Calculations on InSCl (space group Pmmn) with r2SCAN+rVV10 yield a proportion of the positive part of the thermal expansion coefficient α at 300 K cancelled by phonons with Grüneisen parameter γ < 0, from the r2SCAN functional of 0.00 %.

With r2SCAN meta-GGA, we obtain for Mo4GaAlC2 (space group P-6m2) a proportion of the positive part of the thermal expansion coefficient α at 300 K cancelled by phonons with Grüneisen parameter γ < 0, from the r2SCAN functional of 0.00 % and a direction-averaged CLTE at 300 K (full QHA with r2SCAN) of 7.8 ppm/°C.

With r2SCAN meta-GGA, we obtain for rhombohedral Al5 S21 Y9 (space group R3, #146) a proportion of the positive part of the thermal expansion coefficient α at 300 K cancelled by phonons with Grüneisen parameter γ < 0, from the r2SCAN functional of 0.00 % and a direction-averaged CLTE at 300 K (full QHA with r2SCAN) of 10.7 ppm/°C.

Calculations on cubic Ca6 O8 Ti1 (space group Fm$\bar{3}$m, #225) with r2SCAN meta-GGA yield a proportion of the positive part of the thermal expansion coefficient α at 300 K cancelled by phonons with Grüneisen parameter γ < 0, from the r2SCAN functional of 0.00 % and a direction-averaged CLTE at 300 K (full QHA with r2SCAN) of 11.6 ppm/°C.

Calculations on Magnéli phase V$_{8}$O$_{15}$ with r2SCAN meta-GGA yield a proportion of the positive part of the thermal expansion coefficient α at 300 K cancelled by phonons with Grüneisen parameter γ < 0, from the r2SCAN functional of 0.00 %, a direction-averaged CLTE at 300 K (full QHA with r2SCAN) of 7.4 ppm/°C and an isochoric thermal pressure coefficient γ$_{V}$ over the range 300 to 1000 K from r²SCAN of 4.96 MPa/K.

With r2SCAN meta-GGA, we obtain for Y2Mo2C3 (space group C2/m) a proportion of the positive part of the thermal expansion coefficient α at 300 K cancelled by phonons with Grüneisen parameter γ < 0, from the r2SCAN functional of 0.00 % and a direction-averaged CLTE at 300 K (full QHA with r2SCAN) of 5.9 ppm/°C.

With r2SCAN meta-GGA, we obtain for trigonal N1 Ta2 (space group P$\bar{3}$1m, #162) a proportion of the positive part of the thermal expansion coefficient α at 300 K cancelled by phonons with Grüneisen parameter γ < 0, from the r2SCAN functional of 0.00 % and a direction-averaged CLTE at 300 K (full QHA with r2SCAN) of 5.1 ppm/°C. Experimentally, N1 Ta2 (hexagonal, P63/mmc) has a linear thermal expansion coefficient of 5.2 10⁻⁶/K.

With r2SCAN meta-GGA, we obtain for chalcopyrite MgSnP$_{2}$ a proportion of the positive part of the thermal expansion coefficient α at 300 K cancelled by phonons with Grüneisen parameter γ < 0, from the r2SCAN functional of 27 %, a direction-averaged CLTE at 300 K (full QHA with r2SCAN) of 4.7 ppm/°C, a largest principal value of the r²SCAN thermal expansion tensor at 300 K of 5.0 ppm/°C, a min. directional CLTE (r2SCAN, 300 K) of 3.7 ppm/°C and a r2SCAN linear CTE along the least expanding axis at 300 K of 3.7 ppm/°C.

With r2SCAN meta-GGA, we obtain for monoclinic In1 O6 Os1 Sr2 (space group P2$_{1}$/c, #14) a proportion of the positive part of the thermal expansion coefficient α at 300 K cancelled by phonons with Grüneisen parameter γ < 0, from the r2SCAN functional of 1 % and a direction-averaged CLTE at 300 K (full QHA with r2SCAN) of 8.0 ppm/°C.

Calculations on monoclinic HfO2 (space group P21/c) with r2SCAN meta-GGA yield a proportion of the positive part of the thermal expansion coefficient α at 300 K cancelled by phonons with Grüneisen parameter γ < 0, from the r2SCAN functional of 0.00 %, a direction-averaged CLTE at 300 K (full QHA with r2SCAN) of 5.8 ppm/°C, a largest principal value of the r²SCAN thermal expansion tensor at 300 K of 10.7 ppm/°C, a min. directional CLTE (r2SCAN, 300 K) of 1.9 ppm/°C and a r2SCAN linear CTE along the least expanding axis at 300 K of 1.9 ppm/°C. As measured, it has a linear thermal expansion coefficient of 5.8 10⁻⁶/K (monoclinic, polycrystal, 298 to 1573 K).

With r2SCAN meta-GGA, we obtain for orthorhombic Co1 Ni1 Y1 (space group Imma, #74) a proportion of the positive part of the thermal expansion coefficient α at 300 K cancelled by phonons with Grüneisen parameter γ < 0, from the r2SCAN functional of 0.00 %, a direction-averaged CLTE at 300 K (full QHA with r2SCAN) of 13.7 ppm/°C and a thermal stress σ$_{th}$ per kelvin on Si (α from r2SCAN) of 1.52 MPa/K.

With r2SCAN meta-GGA, we obtain for hexagonal B8 Sc3 Zr1 (space group P6/mmm, #191) a proportion of the positive part of the thermal expansion coefficient α at 300 K cancelled by phonons with Grüneisen parameter γ < 0, from the r2SCAN functional of 0.00 % and a direction-averaged CLTE at 300 K (full QHA with r2SCAN) of 6.0 ppm/°C.

Calculations on zinc-blende SiC with r2SCAN meta-GGA yield a proportion of the positive part of the thermal expansion coefficient α at 300 K cancelled by phonons with Grüneisen parameter γ < 0, from the r2SCAN functional of 0.00 % and a direction-averaged CLTE at 300 K (full QHA with r2SCAN) of 2.5 ppm/°C. As measured, it has a linear thermal expansion coefficient of 4.2 10⁻⁶/K (3C).

Calculations on Cu3Ag (space group P4/nmm) with r2SCAN meta-GGA yield a proportion of the positive part of the thermal expansion coefficient α at 300 K cancelled by phonons with Grüneisen parameter γ < 0, from the r2SCAN functional of 0.00 % and a direction-averaged CLTE at 300 K (full QHA with r2SCAN) of 19.5 ppm/°C.

With r2SCAN meta-GGA, we obtain for alpha-Al2O3 (space group R-3c) a proportion of the positive part of the thermal expansion coefficient α at 300 K cancelled by phonons with Grüneisen parameter γ < 0, from the r2SCAN functional of 0.00 %, a direction-averaged CLTE at 300 K (full QHA with r2SCAN) of 5.7 ppm/°C and an isochoric thermal pressure coefficient γ$_{V}$ over the range 300 to 1000 K from r²SCAN of 5.72 MPa/K. Experimentally, it has a linear thermal expansion coefficient of 6.5 10⁻⁶/K (corundum, 273 to 373 K).

Calculations on monoclinic Fe1 Si2 V1 (space group P2$_{1}$, #4) with r2SCAN meta-GGA yield a proportion of the positive part of the thermal expansion coefficient α at 300 K cancelled by phonons with Grüneisen parameter γ < 0, from the r2SCAN functional of 0.00 % and a direction-averaged CLTE at 300 K (full QHA with r2SCAN) of 10.2 ppm/°C.